Relaxed structures from a DFT study of the aqueous cleavage of the Si-O bond of Si(OSiH3)3-OSiH3 (a cluster model of SiO2) by HO2⁻ (keeping its O-O bond); 3 further explicit waters

They can include metastable forms and fragments. Learned potentials proposed many of the starting structures.

The reactants' complex (19 H, 9 O and 5 Si atoms, charge -1, singlet), relaxed in B3LYP-D4 in a continuum of water:
33
pbc="F F F"
Si 1.458 -0.441 2.554
O 0.267 0.05 1.513
Si -0.15 1.055 0.319
O -1.414 0.426 -0.489
Si -3.076 0.52 -0.453
O 1.099 1.209 -0.706
Si 1.647 2.166 -1.947
O -0.583 2.499 0.901
Si -0.61 3.572 2.154
O 0.035 -2.6 -1.128
O -0.549 -1.769 -2.182
O 2.407 -1.531 -0.774
O 0.426 -4.915 -2.296
O -1.513 -2.504 1.004
H 2.753 0.146 2.143
H 1.521 -1.917 2.526
H 1.104 0.024 3.914
H -3.547 0.402 0.946
H -3.59 -0.592 -1.277
H -3.499 1.821 -1.018
H 2.906 1.564 -2.432
H 0.635 2.197 -3.028
H 1.888 3.536 -1.439
H -2.018 3.933 2.432
H 0.155 4.777 1.76
H 0.004 2.948 3.349
H -0.843 -0.979 -1.688
H 2.217 -0.582 -0.729
H 1.498 -1.952 -0.904
H 0.283 -4.016 -1.858
H 1.263 -4.825 -2.774
H -1.238 -1.68 1.432
H -0.939 -2.542 0.176

The products' complex (19 H, 9 O and 5 Si atoms, charge -1, singlet), relaxed in B3LYP-D4 in a continuum of water:
33
pbc="F F F"
Si -0.828 -2.587 -0.196
O -1.185 -0.973 -0.224
Si -1.233 0.376 -1.111
O -2.444 1.321 -0.634
Si -3.417 1.817 0.609
O -1.374 0.015 -2.677
Si -0.573 -0.294 -4.09
O 2.003 -0.466 0.961
Si 2.906 -1.798 1.103
O 0.13 1.298 -0.851
O 1.277 0.486 -1.246
O 0.127 2.704 1.666
O 2.933 1.929 1.842
O -0.035 0.087 2.569
H -0.74 -2.999 1.22
H 0.457 -2.835 -0.888
H -1.911 -3.335 -0.878
H -3.073 1.069 1.84
H -3.216 3.268 0.814
H -4.822 1.55 0.227
H 0.223 -1.535 -3.946
H -1.596 -0.467 -5.145
H 0.315 0.843 -4.425
H 3.331 -2.34 -0.224
H 2.187 -2.905 1.804
H 4.159 -1.55 1.881
H 1.588 0.081 -0.328
H 0.181 2.458 0.724
H -0.021 1.829 2.098
H 2.077 2.401 1.863
H 2.667 1.025 1.528
H -0.82 -0.291 2.144
H 0.727 -0.179 1.972

An intermediate (19 H, 9 O and 5 Si atoms, charge -1, singlet), relaxed in B3LYP-D4 in a continuum of water:
33
pbc="F F F"
Si 3.012 -0.824 -0.686
O 1.993 0.233 0.01
Si 0.266 0.232 0.412
O 0.623 0.349 2.05
Si 2.048 0.508 2.852
O 0.049 1.648 -0.467
Si 1.137 2.533 -1.324
O -1.474 0.24 0.816
Si -2.183 0.196 2.289
O -2.975 0.682 -1.322
O -3.031 -0.585 -2.008
O -2.32 -2.671 -0.316
O 0.102 -1.262 -0.351
O -0.558 -0.902 -3.011
H 2.664 -1.11 -2.105
H 3.081 -2.125 0.035
H 4.376 -0.229 -0.67
H 1.705 0.586 4.295
H 2.768 1.75 2.48
H 2.947 -0.656 2.658
H 1.744 1.774 -2.446
H 2.211 3.107 -0.477
H 0.371 3.664 -1.911
H -3.651 0.127 2.057
H -1.8 -1.001 3.083
H -1.919 1.409 3.106
H -0.164 -1.028 -2.115
H -2.836 -2.709 0.503
H -2.738 -1.958 -0.85
H -2.421 0.486 -0.506
H -0.762 -1.711 -0.216
H -0.112 -0.125 -3.38
H -2.152 -0.628 -2.483

An intermediate (19 H, 9 O and 5 Si atoms, charge -1, singlet), relaxed in B3LYP-D4 in a continuum of water:
33
pbc="F F F"
Si 0.71 -1.315 -2.942
O -0.257 -0.699 -1.776
Si -0.407 -0.36 -0.157
O -2.116 -0.041 -0.294
Si -3.123 -0.028 -1.577
O -0.658 -1.665 0.87
Si -2.046 -2.347 1.438
O -0.089 1.173 0.416
Si -1.055 2.456 0.764
O 1.4 -0.593 0.134
O 1.811 -1.962 -0.085
O 2.969 2.7 1.669
O 3.117 1.354 -0.845
O 2.135 0.241 2.589
H 0.156 -0.869 -4.246
H 0.698 -2.798 -2.914
H 2.107 -0.83 -2.841
H -2.72 0.969 -2.605
H -3.226 -1.355 -2.238
H -4.476 0.344 -1.086
H -2.922 -2.832 0.345
H -2.806 -1.412 2.303
H -1.63 -3.514 2.256
H -2.029 2.143 1.838
H -0.156 3.536 1.244
H -1.784 2.949 -0.431
H 1.15 -2.445 0.454
H 2.186 3.272 1.676
H 2.665 1.852 2.078
H 3.118 1.913 -0.039
H 2.529 0.606 -0.595
H 2.873 -0.308 2.891
H 1.874 -0.133 1.705
